DFT results

Task: estimate the r2SCAN+rVV10 result for Pt5AgP [P4/mmm].
Answer: crystal density 17.21 g/cm3, energy relative to competing phases 27 meV per atom, cohesive energy (E_coh) 5.50 eV/atom and electronic density of states at the Fermi level N(EF) 0.73 per eV per atom

Q: What does r2SCAN meta-GGA give for MgRh2Al [P4/mmm]?
A: The net magnetization is 0.0 μB/atom.

Q: What does an independent-particle absorption spectrum (r2SCAN+rVV10, shifted to HSE06's gap) give for KAlH2F2 [P4/mmm] (gap: HSE06, wavelength: 589, thickness: 500)?
A: The theoretical offset of the absorption edge above Eg is 0.35 eV, the polarization anisotropy of the absorption onset is 1.20 eV, the optical absorption coefficient α at 589 nm is 0.00 per μm, the maximum theoretical power conversion efficiency (PCE) of a solar absorber layer 500 nm thick is 0.0 %, the index of refraction at 589 nm is 1.53 and the optical anisotropy Δn (589 nm) is 0.035.

Task: estimate the HSE06 hybrid DFT result for Li2Be2SbAs [P-4m2].
Answer: theoretical bandgap 1.8 eV